Simulation summary

[DFT-r2SCAN] CuTaTe2 (space group P21/m): mean distance from the Ta site to its 9 nearest neighbours = 2.917 Å